DFT results

Q: What does DFT-LDA give for S1 Sb4 Se1 Te4 [#6] (remark: doubtful: the gap is so narrow that the bands may be inverted)?
A: The mean electron effective mass is 0.10 m_e.

Q: What does r2SCAN+D3(BJ)+SOC give for Re2 S5 Te1 W1 [#156] (in the WTa$_2$S$_5$Te lattice)?
A: The density of states within about 0.2 eV of the Fermi level is 0.514 states/eV per atom.

Task: estimate the PBEsol+D3(BJ) result for Be1 Br1 I3 Zn1 [#1] (remark: doubtful: it includes the strain energy of another functional's geometry).
Answer: energy of mixing from BeZnI4 and BeZnBr4 in the I222 structure 5.310 meV/atom

Q: What does DFT (PBEsol) give for Pt3Cu [Cmmm]?
A: The formation energy is -0.11 eV/atom.

Task: estimate the HSE06 hybrid DFT result for Co3NCl2I [Pm].
Answer: theoretical band gap 0.00 eV

Q: What does HSE06 hybrid DFT give for Eu1 F1 Mn1 Sb1 [#59] (under 1.5 GPa)?
A: The theoretical band gap is 1.17 eV.

Q: What does DFT (PBEsol) give for Al1 Cu1 Mg2 Se4 [#121] (+3% (100) biaxial strain)?
A: The volume is 24.0 Å³/atom.

Q: What does HSE06 hybrid DFT give for Ag1 Cu1 Sc1 [#107]?
A: The volume is 17.1 Å³/atom.

Q: What does mBEEF give for Al2 Cu1 Pt1 [#47]?
A: The formation energy is -0.74 eV/atom.

Q: What does r2SCAN meta-GGA give for As1 In2 N1 [#160]?
A: The density of states within about 0.2 eV of the Fermi level is 0.160 states/eV per atom and the mean Fermi velocity is 3.675 10⁵ m/s.

Q: What does MACE-MPA-0 (machine-learned potential) give for InSbS3 [Pnma]?
A: The formation energy is -0.42 eV/atom.

Q: What does r2SCAN meta-GGA give for Ba1 O3 Ta1 [#221]?
A: The density is 8.876 g/cm³, the mean distance to the nearest neighbour is 2.216 Å, the lattice constant a is 4.092 Å and the mean distance from the Ta site to its 6 nearest neighbours is 2.046 Å.